{"formula": "WSi2O6", "sg": "C222", "xc": "PBEsol", "density [g/cm³]": 4.063, "mean distance to the nearest neighbour [Å]": 1.656, "lattice constant a [Å]": 4.526, "lattice constant b [Å]": 9.622, "lattice constant c [Å]": 6.306, "mean distance from the W site to its 4 nearest neighbours [Å]": 1.867}
{"formula": "TaTiGe2Si2", "sg": "F222", "xc": "PBE", "density [g/cm³]": 7.764, "mean distance to the nearest neighbour [Å]": 2.591, "lattice constant a [Å]": 4.939, "lattice constant b [Å]": 8.539, "lattice constant c [Å]": 8.728, "mean distance from the Ta site to its 10 nearest neighbours [Å]": 2.763}
{"formula": "TaPI", "sg": "P-6m2", "case": "P-6m2 order with 5% unlike pairs", "xc": "r²SCAN+D3(BJ)", "density [g/cm³]": 8.031, "mean distance to the nearest neighbour [Å]": 2.634, "lattice constant a [Å]": 3.536, "lattice constant c [Å]": 25.89}
{"formula": "W3NbSe5Te3", "sg": "P3m1", "xc": "rev-vdW-DF2", "density [g/cm³]": 8.676, "mean distance to the nearest neighbour [Å]": 2.627, "lattice constant a [Å]": 3.417, "lattice constant c [Å]": 26.91, "mean distance from the Nb site to its 6 nearest neighbours [Å]": 2.685}
{"formula": "BaZrO2", "sg": "R3m", "xc": "PBE", "density [g/cm³]": 5.151, "mean distance to the nearest neighbour [Å]": 2.183, "lattice constant a [Å]": 3.745, "lattice constant c [Å]": 20.75, "mean distance from the Zr site to its 4 nearest neighbours [Å]": 2.114}
{"formula": "WSeTe", "sg": "P-6m2", "xc": "rev-vdW-DF2", "density [g/cm³]": 9.430, "mean distance to the nearest neighbour [Å]": 2.644, "lattice constant a [Å]": 3.415, "lattice constant c [Å]": 13.62, "mean distance from the W site to its 6 nearest neighbours [Å]": 2.644}
{"formula": "LiMg14FeO16", "sg": "P4/mmm", "xc": "PBEsol", "density [g/cm³]": 3.676, "mean distance to the nearest neighbour [Å]": 2.053, "lattice constant a [Å]": 8.419, "lattice constant c [Å]": 4.199, "mean distance from the Fe site to its 6 nearest neighbours [Å]": 2.055}
{"formula": "HfTaNb2N4", "sg": "R-3m", "xc": "PBEsol", "density [g/cm³]": 11.66, "mean distance to the nearest neighbour [Å]": 2.194, "lattice constant a [Å]": 3.117, "lattice constant c [Å]": 30.54, "mean distance from the Hf site to its 6 nearest neighbours [Å]": 2.206}
{"formula": "SnPbSi2O8", "sg": "Pm", "xc": "PBEsol", "density [g/cm³]": 6.807, "mean distance to the nearest neighbour [Å]": 1.877, "lattice constant a [Å]": 4.449, "lattice constant b [Å]": 2.992, "lattice constant c [Å]": 9.346, "β of the conventional cell [°]": 90.13}
{"formula": "wurtzite AlAs", "xc": "PBE", "density [g/cm³]": 3.594, "mean distance to the nearest neighbour [Å]": 2.479, "lattice constant a [Å]": 4.044, "lattice constant c [Å]": 6.648, "shortest distance from Al to another atom [Å]": 2.479, "measured": "AlAs (F-43m): density = 3.7 g/cm³"}
{"formula": "MoPtSi", "sg": "F-43m", "xc": "PBEsol", "density [g/cm³]": 10.50, "mean distance to the nearest neighbour [Å]": 2.540, "lattice constant a [Å]": 5.867, "mean distance from the Pt site to its 8 nearest neighbours [Å]": 2.540}
{"formula": "NbWMo2S8", "sg": "P-6m2", "xc": "rVV10", "density [g/cm³]": 5.309, "mean distance to the nearest neighbour [Å]": 2.453, "lattice constant a [Å]": 3.254, "lattice constant c [Å]": 24.74, "mean distance from the S site to its 3 nearest neighbours [Å]": 2.453}